First-principles data

formula & symmetry & case & method & Δρ_0/c in the dilute limit [μΩ cm per at.%] \\
\hline
Ir & Fm-3m, cubic & Br_Ir defect & PBEsol + defect scattering theory & 5.24 \\
Ta & Im-3m, cubic & H_i defect & RPBE + defect scattering theory & 0.680 \\